With rev-vdW-DF2, we obtain for ScCp2Cl* + AlH2* → ScCp2* + AlH2Cl* on the Al/Sc-terminated Al3Sc(111) surface a TS Sc···Cl distance (bond cleavage) of 4.06 Å, a d(Cl–Al) at the transition state for the incipient bond of 2.55 Å, a magnitude of the imaginary frequency at the transition state in the rigid-slab approximation of 81 cm^-1, a net charge on the adsorbate at the saddle point (Bader partitioning) of -0.53 e and a ΔZPE‡ (forward) of -0.03 eV.